When Ba₃SrOs₂O₉ (No. 164) is calculated with r2SCAN + spin-orbit coupling, the magnetic anisotropy constant is 4.53 MJ/m³ and the magnetic anisotropy energy is 3.1 meV per magnetic atom.
When Al on Ge's site in GeAt4O12 (P-1) (in equilibrium with the phases into which the crystal would decompose) is calculated with r2SCAN with HSE06 band edges, the formation energy with Fermi level at valence band top (charge +2) is -0.31 eV and the formation energy with Fermi level at valence band top (charge -1) is 1.69 eV.
We ran r2SCAN+rVV10 with HSE06 band edges on the tetragonal bismuth oxyfluoride (001)/cubic strontium sulfide (100) heterointerface (remark: this method missed its lab check) and found that its conduction offset (film less substrate) is -1.62 eV.
When ScMn3Ni8 (P3m1) is calculated with r2SCAN + spin-orbit coupling, the magnetic anisotropy constant is 0.60 MJ/m³, the magnetic anisotropy energy is 0.051 meV per magnetic atom, the magnetic anisotropy field is 1.2 T, the magnetic hardness parameter is 0.69 and the bound on the energy product is 317 kJ/m³.
We ran r2SCAN + spin-orbit coupling on TaFe₂Ni₉ (No. 123) and found that its magnetic anisotropy constant is -0.80 MJ/m³ and its magnetic anisotropy energy is -0.11 meV per magnetic atom.
We ran DFT (r2SCAN) on Ag₂FeGeS₄ (No. 82) and found that its rms displacement along one axis at 0 K (Ag) is 0.055 Å, its rms displacement along one axis at 0 K (Fe) is 0.049 Å, its rms displacement along one axis at 0 K (Ge) is 0.042 Å and its rms displacement along one axis at 0 K (S) is 0.053 Å.
When CrMnFeGe (No. 119) is calculated with DFT (r2SCAN), the states at the Fermi level per eV per atom of its element (Cr 3d) is 0.62, the states at the Fermi level per eV per atom of its element (Mn 3d) is 0.46, the states at the Fermi level per eV per atom of its element (Fe 3d) is 0.88, the states at the Fermi level per eV per atom of its element (Ge 4s) is 0.028 and the states at the Fermi level per eV per atom of its element (Ge 4p) is 0.19.
When a neutral Cd monovacancy (VCd) in Ag₃BiCd₂O₆ (No. 12) (Cd-rich) is calculated with DFT (r2SCAN), the unrelaxed formation energy is 5.60 eV.
We ran r2SCAN with HSE06 band edges on Cl on O's site in BaNb2O4 (Pbcm) (site 4d at 0.48 0.65 0.25, in the growth that favours it most) and found that its formation energy with Fermi level at valence band top (charge +1) is 2.20 eV.
We ran HSE06 + spin-orbit coupling on NaAsS₂ (No. 14) and found that its undoped conductivity over relaxation time (best conducting, 900 K) is 6.4e-05 ×10¹⁸ per Ω m s, its undoped conductivity over relaxation time (second, 900 K) is 2.2e-05 ×10¹⁸ per Ω m s and its undoped conductivity over relaxation time (third, 900 K) is 8.2e-06 ×10¹⁸ per Ω m s.
When MgCu₂ (No. 227) is calculated with BLYP, the isotropic shear modulus is 29.7 GPa, the isotropic Young's modulus is 79.5 GPa, the isotropic Poisson's ratio is 0.339, the elastic constant C11 is 111 GPa, the elastic constant C12 is 68.1 GPa and the elastic constant C13 is 68.1 GPa. Experiment gives MgCu2 (Fd-3m) a shear modulus of 36 GPa (Voigt average from measured stiffnesses), a C11 of 125 GPa and a C12 of 71.7 GPa.
When Au-197 Moessbauer spectrometry of Cu₆AuGa₂ (No. 71) is calculated with DFT (r2SCAN), the quadrupole splitting (Au) is 2.13 mm/s, the field gradient Vzz (Au) is 20.0 ×10²¹ V/m² and the field gradient's asymmetry (Au) is 0.21.